Na8Se3S in Pm-3m, ion: Na, by: vacancy, directions: 1; a learned potential (on structures that it relaxed and DFT didn't); MLIP migration energy for vacancy-mediated Na diffusion along the most favorable pathway 0.28 eV